With GGA-PBEsol, we obtain for the (010) face of Ti-Co-Sn compound TiCoSn [Pnma] (t_film = 8.1 Å) a surface energy of 1.87 J/m². With r²SCAN, we obtain for the Cr-Co-Al compound CrCo5Al4 [P4/mmm] a computed band gap of 0.00 eV. With r²SCAN, we obtain for the In(Ge) defect in strontium iridium gallium germanide Sr2Ir2GaGe [P4mm] (1 in every 4 substituted) a density of states within about 0.4 eV of the Fermi level of 0.426 states/eV per atom. Calculations on Cu substituting for Pd (10-fold site) in Pd5S2 [P-1] (1 in 20) with r²SCAN yield a substitution energy of 0.14 eV. With r2SCAN+D3(BJ), we obtain for Hf3 Se4 Te2 [C2/m] a lattice constant a of 14.71 Å, a lattice constant b of 3.831 Å and a lattice constant c of 9.156 Å. With PET-OMat-S (machine-learned potential), we obtain for the Zn(In) defect in Mg-Rh-In compound MgRh3In2 [P-3m1] (1 in every 12 substituted) a substitution energy of 0.30 eV. With GGA-PBEsol, we obtain for the Ga(Ca) defect in cubic pyrochlore calcium pyrotantalate (1 in every 8 substituted) a substitution energy of 4.64 eV. With LDA, we obtain for the (010) face of As5 Sc6 Se1 [C2/m] (t_film = 11.5 Å) a work function of 3.99 eV. With GGA-PBEsol, we obtain for the (001) face of Ta-Rh compound TaRh [Pmma] (t_film = 4.8 Å) a work function of 4.88 eV. Calculations on the neutral Ge(Ni) defect (next to 2 Ge, 4 Ni and 4 Si) in Ge1 Ni3 Si2 [P21/m] (24-atom host supercell, chemical potentials taken from the elemental phases) with MACE-MPA-0 (machine-learned potential) yield a formation energy of 2.65 eV. With GGA-PBEsol, we obtain for the neutral N(i) defect in Nb-Ru-Pd compound Nb2RuPd5 [Pbam] (32-atom host supercell, chemical potentials taken from the elemental phases) a formation energy of 0.70 eV. With PET-OMat-S (machine-learned potential), we obtain for the Cd(Ag) defect (site 3 of 7) in Ag-Al compound Ag7Al3 [Pm] (1 in every 28 substituted) a substitution energy of 0.02 eV. With PBEsol+DMFT, we obtain for a (010) surface slab of strontium nickel fluoride SrNiF4 (ca. 7 Å thick, in the ordered crystal's own setting, outermost F sites occupied by Cl) a computed band gap of 6.07 eV. With HISS, we obtain for the (100) face of Ca-Sc-Zn compound CaSc2Zn9 [C2/m] (t_film = 8.5 Å) a work function of 3.92 eV. Calculations on TiCo2NiSi2 [P21/m] with GGA-PBEsol yield a bulk modulus of 205 GPa. With HSE, we obtain for the scandium tungsten carbide Sc2W2C3 [C2/m] (remark: doubtful: it includes the strain energy of another functional's geometry) a formation energy of -0.50 eV per atom. Calculations on the F(O) defect (site 3 of 4) in Ge2 O12 Y5 [C2/m] (1 in every 24 substituted) with r²SCAN yield a density of states within about 0.4 eV of the Fermi level of 0.567 states/eV per atom. With GGA-PBEsol, we obtain for the (11-20) face of Au-Cu-In-Sn compound Au2Cu3InSn6 [R-3] (t_film = 3.7 Å) a surface energy of 0.64 J/m². With PBEsol+SOC, we obtain for the neutral V(B) defect (next to 6 Ir) in plutonium iridium rhodium boride Pu2Ir3Rh3B4 [P6/mmm] (24 atoms per supercell) a density of states within about 0.4 eV of the Fermi level of 0.865 states/eV per atom, a net spin moment of the cell of 18.6 μB, a largest spin moment on one atom of 4.732 μB and a largest orbital moment on one atom, in size of 3.139 μB. With GGA-PBEsol, we obtain for the (101) face of tetragonal triuranium silicide (t_film = 9.7 Å) a work function of 3.61 eV. With r²SCAN, we obtain for a (001) film of Sc2NiAl4Si2 (about 9 Å thick (on the ordered crystal's own axes), with Mg for the outermost Sc) (remark: doubtful) a density of states within about 0.2 eV of the Fermi level of 0.240 states/eV per atom. Calculations on the (110) face of Zr-Ni-Al compound ZrNi5Al4 [P4/mmm] (t_film = 8.2 Å) with HSE (remark: doubtful: it includes the strain energy of another functional's geometry) yield a surface energy of 1.66 J/m². With N12, we obtain for a neutral Ta-on-Rh antisite in Ta3V3Rh2 [R32] (32-atom cell, from the pure elements) (remark: doubtful: it includes the strain energy of another functional's geometry) a formation energy of 1.51 eV. Calculations on the Mn(Sc) defect in 2H-ScCuO2 (1 in every 8 substituted) with WC yield a net spin moment of the cell of 4 μB and a largest spin moment on one atom of 3.675 μB.